DFT results

Calculations on the etch step (*O)2Si(CH3)2 + HF(g) + H2O(g) → (*O)2SiF(CH3) + CH4(g) + H2O(g) (HF replacing CH3, with H2O as the proton's relay) on amorphous SiO2 with 4.1 × 10¹⁴ Si-CH3 groups/cm² (Si site with initial bond lengths Si-O 1.64, 1.65 Å and Si-C 1.84, 1.85 Å, breaking the 1.85 Å bond, 1.45 nm² cell) with transition-state theory on r2SCAN+rVV10 (remark: this method missed its lab check on barriers; may include the release of crowding strain; one patch of a glass that a learned potential made; one site of one small amorphous model) yield a log10 of the rate constant in s⁻¹ for passage from the adsorbed state through the TS at 25 °C of -23.1, a log10 of the rate constant in s⁻¹ for passage from the adsorbed state through the TS at 250 °C of -8.8 and a log10 of the rate constant in s⁻¹ for passage from the adsorbed state through the TS at 600 °C of -1.2.